Calculated properties

formula	symmetry	case	functional	computed Eg [eV]
hexagonal Pd6Y2Sb3(10-10) surface	P-62m	d_slab = 6.6 Å	HSE06	0.00